Computed values

decomposition of adsorbed Ir(CO)3 to adsorbed Ir(CO)2 and adsorbed CO on the Ir(211) surface was studied in rev-vdW-DF2 (remark: this method missed its lab check), where its activation barrier relative to the adsorbed reactant equals 0.08 eV. Within RPBE//rev-vdW-DF2, the elementary step CH3C(O)CHCHCHC* + * → CH2C(O)CHCHCHC* + H* on Rh(211) is found to have an activation barrier relative to the adsorbed reactant of 1.15 eV. Within r2SCAN+rVV10//rev-vdW-DF2, the formation of TiBr2* and an adsorbed nitrogen atom from TiNBr2* on nitrogen/titanium-terminated TiN(100) (remark: the same calculation in rev-vdW-DF2 missed its lab check) is found to have an activation barrier relative to the adsorbed reactant of 3.02 eV. Within RPBE//rev-vdW-DF2, the loss of one I atom from adsorbed SiHI2 to the Ni/Si-terminated NiSi(111) surface, leaving SiHI* and I* is found to have an activation barrier relative to the adsorbed reactant of 0.15 eV. the formation of SiHBr* and an adsorbed hydrogen atom from SiH2Br* on silicon-terminated C49-type TiSi2(021) (Miller indices for a < c < b) was studied in RPBE//rev-vdW-DF2 (remark: the barrier may be too low, as DFT didn't follow the whole path), where its activation barrier relative to the adsorbed reactant equals 0.56 eV. the elementary step HN(CH3)2* + * → N(CH3)2* + H* on Mo(110) was studied in rev-vdW-DF2 (remark: this method missed its lab check), where its activation barrier relative to the adsorbed reactant equals 0.83 eV and its saddle-point energy with respect to the gaseous reactant equals -0.48 eV. Within optB88-vdW//rev-vdW-DF2, the reaction Ru(cyclo[C(CHCH3)CHCHCHCH])* → Ru* + cyclo[C(CHCH3)CHCHCHCH]* on Ru(0001) (remark: the same calculation in rev-vdW-DF2 missed its lab check; the barrier may be too low, as DFT didn't follow the whole path) is found to have an activation barrier relative to the adsorbed reactant of 0.43 eV. Within rev-vdW-DF2, the reaction NH2NH* → NH2* + NH* on Mo/N-terminated β-Mo2N(001) (remark: this method missed its lab check) is found to have an activation barrier relative to the adsorbed reactant of 0.58 eV.